Simulation summary

SnSbTe$_3$ in P2$_1$/m, #11 by optPBE-vdW (remark: doubtful: it includes the strain energy of another functional's geometry) → enthalpy of formation -0.15 eV atom⁻¹